First-principles data

Task: estimate the r2SCAN result for a (100) slab of L12 Ir3Zr (outermost layer half a plane of Ir, subsurface ZrIr).
Answer: outward displacement of the outermost Ir atoms relative to the slab centre -0.25 Å